DFT results

formula  symmetry  functional  average DOS within approximately ±0.4 eV of the Fermi level [states/eV per atom]
Zr2CuP2  P63/mmc  SCAN+rVV10  0.437